Simulation summary

According to r2SCAN+rVV10, La3NSe3 (space group Pnma, no. 62) has an elastic shear modulus of 26.5 GPa, a Young's modulus of 67.9 GPa, a Poisson's coefficient ν of 0.28, a D_calc of 6.02 g/cm^3, a hydrostatic bulk modulus of 46.6 GPa and a Ranganathan–Ostoja-Starzewski anisotropy index of 0.85.